crystal; symmetry; system; method; remark; result
gallium nitride; P6_3mc, #186; interstitial Li atom at the (11-20) PSF, R = 1/2[1-101], q = +1; PBEsol on r2SCAN geometries; not checked against measurements; segregation energy (on the lowest site in the fault, negative if bound) -0.882 eV
aluminum arsenide; F-43m, #216; Mn substituting for Al at the (110) antiphase boundary, laterally displaced from the ideal structure, net charge -1 e (e > 0); PBEsol on r2SCAN geometries; "not checked against measurements; the reference site may not be converged"; "segregation energy (on the site nearest the fault plane, negative if bound) 0.291 eV; segregation energy (on the lowest site near the fault, negative if bound) -0.097 eV"
aluminum nitride; P6_3mc, #186; H interstitial at the (0001) I1 stacking fault, charge state +1; HSE06 on r2SCAN geometries; not checked against measurements; "segregation energy (on the lowest site in the fault, negative if bound, from the side of the polar fault on which the guest's energy is lower) 0.011 eV; segregation energy (on the lowest site near the fault, negative if bound, from the side of the polar fault on which the guest's energy is lower) -0.031 eV"
copper; Fm-3m, #225; antimony at a substitutional copper site at the extrinsic stacking fault on the (111) plane; RPBE on r2SCAN geometries; not checked against measurements; segregation energy (on the site nearest the fault plane, negative if bound) -0.101 eV
W; Im-3m; Be on W's site at the top of the slip by 1/2[11-1] on (112); PBEsol on r2SCAN geometries; "not checked against measurements; the reference site may not be converged"; segregation energy (on the site nearest the fault plane, negative if bound) -0.942 eV
InAs; F-43m; Tl on In's site at the antiphase boundary on (110), after sliding sideways from the ideal structure, charge 0; HSE06 on r2SCAN geometries; not checked against measurements; segregation energy (on the site nearest the fault plane, negative if bound) -0.243 eV
nickel monoaluminide; Pm-3m, #221; Ru substituting for Ni at the (112) antiphase boundary, 1/2[11-1] translation across the fault plane; PBEsol on r2SCAN geometries; not checked against measurements; "segregation energy (on the site nearest the fault plane, negative if bound) 0.080 eV; segregation energy (on the lowest site near the fault, negative if bound) -0.075 eV"
aluminum phosphide; F-43m, #216; N substituting for P at an intrinsic stacking fault (ISF) on (111), charge state 0; HSE06 on r2SCAN geometries (VASP); not checked against measurements; "segregation energy (on the site nearest the fault plane, negative if bound) -0.010 eV; segregation energy (on the lowest site near the fault, negative if bound) -0.022 eV"
platinum; Fm-3m, #225; Au_Pt at the unstable stacking fault along the 1/6[11-2] slip path on (111); RPBE on r2SCAN geometries; not checked against measurements; segregation energy (on the site nearest the fault plane, negative if bound) -0.068 eV
Ru; P63/mmc; Nb on Ru's site at the coherent twin boundary on (10-12); PBEsol on r2SCAN geometries; not checked against measurements; "segregation energy (on the tighter site in the fault plane, negative if bound) 0.117 eV; segregation energy (on the lowest site near the fault, negative if bound) -0.633 eV"
boron nitride; F-43m, #216; N vacancy at an intrinsic stacking fault on the (111) plane, charge state +1; HSE06 on r2SCAN geometries; not checked against measurements; "segregation energy (on the site nearest the fault plane, negative if bound, from the side of the polar fault on which the guest's energy is lower) 0.231 eV; segregation energy (on the lowest site near the fault, negative if bound, from the side of the polar fault on which the guest's energy is lower) 0.036 eV"
niobium; Im-3m, #229; Se_Nb at the unstable stacking fault along the 1/2[1-11] slip path on (110); RPBE on r2SCAN geometries; not checked against measurements; segregation energy (on the site nearest the fault plane, negative if bound) -0.407 eV
substitutional W at the Ti site 1.1 Å below the Si/Ti-terminated Ti5Si3(0001) surface; -; -; RPBE on rescaled rev-vdW-DF2 geometries; "the same calculation in rev-vdW-DF2 missed its lab check on pure metals; reference state: not fully relaxed"; segregation energy (from the like site 3.8 Å deep, negative if this site is favored) 0.06 eV
gallium phosphide; F-43m, #216; Al substituting for Ga at an intrinsic stacking fault (ISF) on (111), charge state 0; PBEsol on rescaled r2SCAN geometries (VASP); not checked against measurements; segregation energy (on the site nearest the fault plane, negative if bound) -0.010 eV
SiC; P63mc; B on Si's site at the single Shockley stacking fault (3,1) on (0001), 4H polytype, Zhdanov numbers counted towards the Si face, charge -1; HSE06 on r2SCAN geometries (VASP); "not checked against measurements; uncertain by about 0.005 eV from the potential step across the fault"; "segregation energy (on the site nearest the fault plane, negative if bound, from the bulk's hexagonal site, from the side of the polar fault on which the guest's energy is lower) -0.012 eV; segregation energy (on the lowest site near the fault, negative if bound, from the bulk's hexagonal site, from the side of the polar fault on which the guest's energy is lower) -0.056 eV"
zirconium; P6_3/mmc, #194; Be_Zr at the (0001) I2 stacking fault; PBEsol on r2SCAN geometries; not checked against measurements; "segregation energy (on the site nearest the fault plane, negative if bound) -0.097 eV; segregation energy (on the lowest site near the fault, negative if bound) -0.098 eV"
iridium; Fm-3m, #225; Rh_Ir at the unstable stacking fault along the 1/6[11-2] slip path on (111); PBEsol on r2SCAN geometries; not checked against measurements; segregation energy (on the site nearest the fault plane, negative if bound) -0.051 eV
boron phosphide; F-43m, #216; Mn solute atom at an B lattice site, coherent TB on (111),, rotation twin, q = -1; r²SCAN; "not checked against measurements; the charge may not stay on the guest; the guest's magnetic state differs between sites"; segregation energy (on the site nearest the fault plane, negative if bound, from the side of the polar fault on which the guest's energy is lower) -0.311 eV
germanium; Fd-3m, #227; interstitial Pd atom at an intrinsic stacking fault (ISF) on (111), charge state 0; r2SCAN (VASP); "not checked against measurements; the reference site may not be converged"; segregation energy (on the lowest site in the fault, negative if bound) -0.223 eV
Mo; Im-3m; Se on Mo's site at the top of the slip by 1/2[11-1] on (112); RPBE on r2SCAN geometries; not checked against measurements; segregation energy (on the site nearest the fault plane, negative if bound) -1.239 eV
S replacing one Ni atom at a depth of 0.7 Å in Ni-terminated δ-Ni2Si(100); -; unit cell with b < a < c, S leaves the site during geometry optimization; rev-vdW-DF2; "this method missed its lab check on pure metals; run without spin, though it may be magnetic; metastable, as the impurity lies lower away from the site"; segregation energy (from the like site 3.8 Å deep, negative if this site is favored) -1.83 eV
silicon; Fd-3m, #227; As substituting for Si at an intrinsic stacking fault (ISF) on (111), charge state +1; HSE06 on r2SCAN geometries (VASP); "not checked against measurements; may be wrong, to judge by measurements"; "segregation energy (on the site nearest the fault plane, negative if bound) 0.004 eV; segregation energy (on the lowest site near the fault, negative if bound) -0.003 eV"
InN; P63mc; Bi on N's site at the inversion domain boundary of the type IDB* on (10-10), charge 0; r²SCAN; not checked against measurements; "segregation energy (on the site nearest the fault plane, negative if bound) 0.103 eV; segregation energy (on the lowest site near the fault, negative if bound) -0.030 eV"
cadmium telluride; F-43m, #216; I substituting for Te at an intrinsic stacking fault (ISF) on (111), charge state +1; PBEsol on r2SCAN geometries; not checked against measurements; "segregation energy (on the site nearest the fault plane, negative if bound, from the side of the polar fault on which the guest's energy is lower) -0.005 eV; segregation energy (on the lowest site near the fault, negative if bound, from the side of the polar fault on which the guest's energy is lower) -0.007 eV"